DFT results

## cubic Ni$_{20}$Ti$_{3}$P$_{6}$ [Fm-3m]
GGA-PBEsol results
volume: 11.2 Å³/atom

## tetragonal Re$_{4}$VTa$_{5}$ [P4/mmm]
r²SCAN results
volume: 16.1 Å³/atom

## monoclinic ordered Na$_{0.5}$Li$_{0.5}$Sb [P2$_{1}$/c]
r2SCAN+rVV10 results
volume: 26.8 Å³/atom

## Tl2HgSnS4 [I-42m]
r²SCAN results
volume: 26.4 Å³/atom